TaVCrCo in I4/mmm
functional: PBEsol
formation energy from the elements: -0.08 eV per atom

ZrTaC2 in Pmmn
functional: MACE-MPA-0 (machine-learned potential)
formation energy from the elements: -0.81 eV per atom

ScHf₂Si₂ in P4/mbm
functional: PBEsol
formation energy from the elements: -0.81 eV per atom

HfAuIn in I4/mmm
functional: r2SCAN
formation energy from the elements: -0.41 eV per atom

Ca₂Cu₂Ga in C2/c
functional: optB88-vdW
remark: doubtful: it includes the strain energy of another functional's geometry
formation energy from the elements: -0.34 eV per atom

Rb2KNaPb4Sb4 in Cm
functional: HSE06
formation energy from the elements: -0.33 eV per atom

ordered Mg₀.₅Zn₀.₅S in P3m1
functional: r2SCAN
formation energy from the elements: -1.30 eV per atom

Be₂SnSiSb₂As₂ in P1
functional: PET-MAD-S 1.6 (machine-learned potential)
formation energy from the elements: -0.10 eV per atom